Q: What does RPBE//r2SCAN+rVV10 give for a neutral Ga atom on Si's site in clean silicon(001)-2×1 with its top two layers of germanium (surface supercell of 2.36 nm²) (remark: r2SCAN+rVV10 missed its lab check; includes a rearrangement of the surface)?
A: The segregation energy from layer 9 to layer 3 (beneath a dimer row), negative if favorable is -0.29 eV.

Task: estimate the r2SCAN on PBEsol geometries result for molybdenum atoms randomly occupying silicon lattice sites in cubic Mo3Si in #223 (12.0 defects per 100 lattice sites, i.e. 48% of the Si sublattice).
Answer: approximate percentage of the projected density of states at E_F on Si atoms 1 % and approximate percentage of the projected density of states at E_F on Mo atoms 99 %

Task: estimate the transition-state theory on ωB97M-V//r2SCAN+rVV10 result for bis(cyclopentadienyl)dimethylhafnium adsorbed on amorphous Al2O3 surface with an OH density of 7.2 nm⁻² (in-plane cell area 1.11 nm², pressure of the gas 10 Pa) (remark: not checked against measurements; includes a surface proton's move; one patch of a glass that a learned potential made; the slab has a lower form).
Answer: log10(equilibrium coverage) of the molecularly adsorbed species at 250 °C, as a fraction of sites and with reactions neglected -6.5

Task: estimate the r2SCAN+rVV10 result for one H2S molecule on a suspended pristine bilayer of hexagonal SiO2 (in its well within the opening).
Answer: out-of-plane distance of the mass center from the middle plane of the sheet 0.01 Å, acute angle between the line from the molecule's S to the mean of its H and the sheet's normal 45 degrees, charge carried by the molecule according to Bader partitioning 0.01 e, nearest H–O distance (H in the molecule, O in the sheet) 2.05 Å, nearest H–Si distance (H in the molecule, Si in the sheet) 2.53 Å and nearest S–Si distance (S in the molecule, Si in the sheet) 3.31 Å

Q: What does r2SCAN+rVV10 give for TiN(111), with a full layer of O in the places of the next N, after adsorbing 9.7 Cl per nm² (cell area 0.93 nm²) (remark: a rebuilt layer, which a real surface needn't reach)?
A: The E_vac − E_F is 5.89 eV and the modification-induced work function change, ΔΦ is 0.26 eV.

Q: What does ωB97M-V without VV10//ωB97X-D3(BJ) give for gaseous Lu(OH)3 (name: trihydroxolutetium)?
A: The dipole moment μ is 0.00 D.

Q: What does CCSD(T)//ωB97X-D3(BJ) give for the Cl-loss channel forming GeCl(CO)⁻ in DEA to gaseous GeCl2(CO) (remark: not checked against measurements)?
A: The 0 K thermochemical threshold energy is 2.18 eV.

Task: estimate the r2SCAN meta-GGA result for an O atom (bonded to 2 In and 2 Ga; 3.94 Å from the defect) at interstitial H (charge +1; as a hydroxyl; nearest metals In at 2.4 Å, Ga at 2.5 Å, In at 2.6 Å, Ga at 3.0 Å and Ga at 3.4 Å) in amorphous ternary oxide containing indium and gallium in a mole ratio of 1 to 5 (remark: such values missed their lab check; a learned potential made the glass).
Answer: ¹⁷O C_Q -1.66 MHz and asymmetry η_Q of the quadrupole coupling tensor 0.55

Q: What does a mean-field microkinetic model on rev-vdW-DF2 (worse than guessing on published processes) give for thermal ALD of Mo on Mo(110) from MoO2F2, then Al(CH3)3 (doses: 10 Pa for 2 s then 100 Pa for 10 s, with 5 s purges) (remark: this model missed its lab check; saturation is unsure, as dense layers rebuild the surface; no growth of Mo, with solid C favoured; that may be false, as this functional puts deposition too far uphill)?
A: The net areal density of Mo atoms added per cycle at 100 °C is 0.00 atoms/nm², the net areal density of Mo atoms added per cycle at 200 °C is 0.00 atoms/nm² and the net areal density of Mo atoms added per cycle at 300 °C is 0.00 atoms/nm².

Q: What does DD-r2SCAN give for substitutional rhenium on the hafnium site (Re_Hf) in monoclinic HfO2 in #14 (total magnetic moment 1 μB for q = +2 and 2 μB for q = +1) (remark: the host also self-traps holes; such values missed their lab check)?
A: The FWHM at 0 K of the luminescence from hole capture by a centre of charge +1 is 0.51 eV.

Q: What does B2GP-PLYP-D3(BJ)//ωB97X-D3(BJ) give for gaseous Ru(allyl) (name: (allyl)ruthenium) (remark: not checked against measurements)?
A: The vertical ionization potential is 6.71 eV and the adiabatic ionization energy is 6.63 eV.

Task: estimate the LAK on r2SCAN geometries result for an O atom (bonded to 2 In and 2 Zn at 1.98 to 2.27 Å) in low-density a-InGaZnO4 model with ρ = 5.24 g·cm⁻³ (melt-quench model no. 8, without defects) (remark: such values missed their lab check; a learned potential made the glass).
Answer: ¹⁷O C_Q -1.59 MHz